First-principles data

Task: estimate the PBEsol result for ordered In0.8Al0.2N (C2/m, monoclinic) (+1% biaxial strain in the (001) plane) (remark: doubtful).
Answer: directionally averaged hole effective mass (harmonic mean) 0.628 m_0

Task: estimate the LDA result for InAl2 (I4/mmm) (at 8 GPa).
Answer: volume per atom 17.0 Å³ per atom

Task: estimate the PBE result for ScGa2AlN4 (P3m1).
Answer: volume per atom 12.2 Å³ per atom

Q: What does PBEsol give for TaGe (Pm)?
A: The density of states within about 0.4 eV of the Fermi energy is 0.553 states/eV per atom.